DFT results

formula & space group & functional & result \\
\hline
cubic MnPdAuIn & F-43m & DFT-r2SCAN & Mn 3d orbital occupancy per atom 5.4; barycentre of the filled part of the Mn 3d band referenced to the Fermi energy -3.53 eV; Pd 4d orbital occupancy per atom 9.4; barycentre of the filled part of the Pd 4d band referenced to the Fermi energy -3.11 eV; Au 5d orbital occupancy per atom 9.6; barycentre of the filled part of the Au 5d band referenced to the Fermi energy -5.33 eV \\
rhombohedral BiScS3 & R3c & DFT-r2SCAN & Bi 6s orbital occupancy per atom 2.0; mean energy of the filled bismuth 6s states measured from the valence band edge -10.07 eV; Bi 6p orbital occupancy per atom 2.1; Sc 3d orbital occupancy per atom 1.6; S 3p orbital occupancy per atom 4.8; mean energy of the filled sulfur 3p states measured from the valence band edge -2.35 eV \\
monoclinic Na2AgF4 & P21/c & DFT-r2SCAN & Ag 4d orbital occupancy per atom 9.3; mean energy of the filled silver 4d states measured from the valence band edge -2.65 eV; F 2p orbital occupancy per atom 5.7; mean energy of the filled fluorine 2p states measured from the valence band edge -2.79 eV \\
orthorhombic YRuZn2 & Pnma & DFT-r2SCAN & Y 4d orbital occupancy per atom 2.3; barycentre of the filled part of the Y 4d band referenced to the Fermi energy -2.44 eV; Ru 4d orbital occupancy per atom 7.9; barycentre of the filled part of the Ru 4d band referenced to the Fermi energy -1.92 eV; Zn 3d orbital occupancy per atom 9.9; barycentre of the filled part of the Zn 3d band referenced to the Fermi energy -7.24 eV \\
livingstonite HgSb4S8 & - & r2SCAN+rVV10 & Hg 5d orbital occupancy per atom 9.9; mean energy of the filled mercury 5d states measured from the valence band edge -6.92 eV; Sb 5s orbital occupancy per atom 1.9; mean energy of the filled antimony 5s states measured from the valence band edge -8.13 eV; Sb 5p orbital occupancy per atom 2.4; S 3p orbital occupancy per atom 4.6 \\
monoclinic Rb6Si2O7 & P21/c & DFT-r2SCAN & Rb 4p orbital occupancy per atom 5.9; mean energy of the filled rubidium 4p states measured from the valence band edge -9.98 eV; Si 3p orbital occupancy per atom 1.0; mean energy of the filled silicon 3p states measured from the valence band edge -3.41 eV; O 2p orbital occupancy per atom 5.3; mean energy of the filled oxygen 2p states measured from the valence band edge -1.74 eV \\
monoclinic NiPtZn & C2/m & DFT-r2SCAN & Ni 3d orbital occupancy per atom 8.9; barycentre of the filled part of the Ni 3d band referenced to the Fermi energy -1.67 eV; Pt 5d orbital occupancy per atom 9.2; barycentre of the filled part of the Pt 5d band referenced to the Fermi energy -3.50 eV; Zn 3d orbital occupancy per atom 10; barycentre of the filled part of the Zn 3d band referenced to the Fermi energy -7.27 eV \\
hexagonal Pd2Zn3In & P6/mmm & DFT-r2SCAN & In 5p orbital occupancy per atom 2.7; barycentre of the filled part of the In 5p band referenced to the Fermi energy -3.15 eV \\
hexagonal AuGaGe & P63mc & DFT-r2SCAN & Au 5d orbital occupancy per atom 9.6; barycentre of the filled part of the Au 5d band referenced to the Fermi energy -5.53 eV; Ga 4s orbital occupancy per atom 1.2; barycentre of the filled part of the Ga 4s band referenced to the Fermi energy -7.19 eV; Ga 4p orbital occupancy per atom 2.1; barycentre of the filled part of the Ga 4p band referenced to the Fermi energy -4.53 eV \\
hexagonal Ta3Sb2S6 & P63/mcm & DFT-r2SCAN & Ta 5d orbital occupancy per atom 4.0; Sb 5s orbital occupancy per atom 1.9; barycentre of the filled part of the Sb 5s band referenced to the Fermi energy -8.92 eV; Sb 5p orbital occupancy per atom 2.8; barycentre of the filled part of the Sb 5p band referenced to the Fermi energy -2.92 eV; S 3p orbital occupancy per atom 4.5 \\
monoclinic Nb2NiGe & P21/m & DFT-r2SCAN & Ge 4p orbital occupancy per atom 3.0; barycentre of the filled part of the Ge 4p band referenced to the Fermi energy -3.60 eV \\
triclinic KHfCl14 & P1 & r2SCAN+rVV10 & K 3p orbital occupancy per atom 6.0; mean energy of the filled potassium 3p states measured from the valence band edge -11.66 eV; Hf 5d orbital occupancy per atom 2.4; Cl 3p orbital occupancy per atom 5.1; mean energy of the filled chlorine 3p states measured from the valence band edge -1.97 eV \\
V2Ni2Ga & Cmmm & DFT-r2SCAN & Ga 4p orbital occupancy per atom 2.6; barycentre of the filled part of the Ga 4p band referenced to the Fermi energy -3.76 eV \\
Hf2V3Ga4 & P21/c & DFT-r2SCAN & Hf 5d orbital occupancy per atom 3.1; barycentre of the filled part of the Hf 5d band referenced to the Fermi energy -2.13 eV; V 3d orbital occupancy per atom 3.9; barycentre of the filled part of the V 3d band referenced to the Fermi energy -1.42 eV; Ga 4s orbital occupancy per atom 1.1; barycentre of the filled part of the Ga 4s band referenced to the Fermi energy -6.92 eV \\
monoclinic Ba8In2Si & C2/m & DFT-r2SCAN & Ba 5p orbital occupancy per atom 6.0; barycentre of the filled part of the Ba 5p band referenced to the Fermi energy -14.52 eV; In 5s orbital occupancy per atom 1.7; barycentre of the filled part of the In 5s band referenced to the Fermi energy -4.86 eV; In 5p orbital occupancy per atom 3.7; barycentre of the filled part of the In 5p band referenced to the Fermi energy -0.79 eV \\
tetragonal Ca2Cu3Zn4Al & P-4m2 & DFT-r2SCAN & Cu 3d orbital occupancy per atom 9.8; barycentre of the filled part of the Cu 3d band referenced to the Fermi energy -3.12 eV; Zn 3d orbital occupancy per atom 10; barycentre of the filled part of the Zn 3d band referenced to the Fermi energy -7.46 eV; Al 3p orbital occupancy per atom 3.3; barycentre of the filled part of the Al 3p band referenced to the Fermi energy -2.67 eV \\
tetragonal Ca2RhPt3As4 & P-4m2 & DFT-r2SCAN & As 4p orbital occupancy per atom 3.7; barycentre of the filled part of the As 4p band referenced to the Fermi energy -4.47 eV \\
tetragonal Y3Ru2Ga & P4/mmm & DFT-r2SCAN & Y 4d orbital occupancy per atom 2.1; barycentre of the filled part of the Y 4d band referenced to the Fermi energy -1.86 eV; Ru 4d orbital occupancy per atom 7.5; barycentre of the filled part of the Ru 4d band referenced to the Fermi energy -1.57 eV; Ga 4s orbital occupancy per atom 1.2; barycentre of the filled part of the Ga 4s band referenced to the Fermi energy -6.26 eV \\
K2PtCl6 & I4/m & r2SCAN+rVV10 & K 3p orbital occupancy per atom 6.0; mean energy of the filled potassium 3p states measured from the valence band edge -11.55 eV; Pt 5d orbital occupancy per atom 8.0; mean energy of the filled platinum 5d states measured from the valence band edge -3.31 eV; Cl 3p orbital occupancy per atom 5.4; mean energy of the filled chlorine 3p states measured from the valence band edge -1.76 eV \\
monoclinic C6H11N3O3 & P21 & r2SCAN+rVV10 & C 2p orbital occupancy per atom 2.5; mean energy of the filled carbon 2p states measured from the valence band edge -4.92 eV; H 1s orbital occupancy per atom 0.6; mean energy of the filled hydrogen 1s states measured from the valence band edge -5.24 eV; O 2p orbital occupancy per atom 4.7; mean energy of the filled oxygen 2p states measured from the valence band edge -2.72 eV \\
tetragonal Y2IrGa8 & P4/mmm & DFT-r2SCAN & Ga 4p orbital occupancy per atom 1.9; barycentre of the filled part of the Ga 4p band referenced to the Fermi energy -3.59 eV \\
Mo3NiPtN & P213 & DFT-r2SCAN & Mo 4d orbital occupancy per atom 5.0; barycentre of the filled part of the Mo 4d band referenced to the Fermi energy -3.13 eV; Ni 3d orbital occupancy per atom 8.8; barycentre of the filled part of the Ni 3d band referenced to the Fermi energy -1.93 eV; Pt 5d orbital occupancy per atom 8.8; barycentre of the filled part of the Pt 5d band referenced to the Fermi energy -4.27 eV \\
monoclinic MgMn4Cr2O12 & C2 & r2SCAN+U+rVV10 & Mn 3d orbital occupancy per atom 4.8; mean energy of the filled manganese 3d states measured from the valence band edge -4.60 eV; Cr 3d orbital occupancy per atom 4.1; mean energy of the filled chromium 3d states measured from the valence band edge -2.27 eV; O 2p orbital occupancy per atom 4.9; mean energy of the filled oxygen 2p states measured from the valence band edge -3.69 eV \\
Mn3GeN & Pm-3m & DFT-r2SCAN & N 2p orbital occupancy per atom 4.4; barycentre of the filled part of the N 2p band referenced to the Fermi energy -6.11 eV \\